scalar-relativistic r2SCAN gives a pair of neutral C and Y atoms in vacuum (lowest-energy spin-unrestricted solution found) a net number of unpaired spins at a separation of 0.4 Å of 1, a net number of unpaired spins at a separation of 0.45 Å of 1, a net number of unpaired spins at a separation of 0.5 Å of 1, a net number of unpaired spins at a separation of 0.6 Å of 1, a net number of unpaired spins at a separation of 0.7 Å of 1 and a net number of unpaired spins at a separation of 0.8 Å of 1. r²SCAN gives an unsupported 0.48-nm-thick nanosheet with (0001) faces, made of hexagonal molybdenum phosphide (P-6m2) (3-atomic-layer slab, P termination on both surfaces, 300 K, current ∥ [11-20]) (remark: not checked against measurements; a lower magnetic state may have been missed) a G_ball/W of 7.88 G₀/nm, a ballistic conductance per unit area of 1.28 ×10¹⁵ S/m², a ballistic G/A as a fraction of the bulk value of 2.13 and a conductivity normalised by its bulk value at the same constant τ of 1.25. LAK on r2SCAN geometries predicts that an In atom (neighbours O at 2.05, 2.14, 2.20, 2.26 and 2.32 Å; nearest metal In at 3.29 Å; 3.48 Å from the defect) at an O vacancy (charge +1; the missing O was bonded to 3 In; nearest metals In at 2.3 Å, In at 2.4 Å, In at 2.8 Å, In at 3.0 Å and In at 3.2 Å) in amorphous InZnO_x (In/Zn = 5/1) (remark: a learned potential made the glass; it may ionize in a larger cell; this form is never the stable one in HSE06) has a spin-up minus spin-down s-electron count in the atomic PAW sphere of 0.005 electrons, a p-orbital spin population in the atom's PAW sphere of -0.001 electrons and a local d spin magnetization in the PAW sphere of 0.000 electrons. HSE06 predicts that a vacancy of O next to interstitial H in β-Ga2O3 (C2/m) (on the O site with 3 Ga neighbours at a mean 1.91 Å, net spin 1 μB at charge +2 and 0 μB at charge +1, in a metastable form at charge +2) (remark: one charge is never the lowest (negative U); the pair isn't bound at some charges) has a (2+/+) double donor level above the valence band of 0.03 eV and a (2+/+) double donor level below the conduction band of 4.18 eV.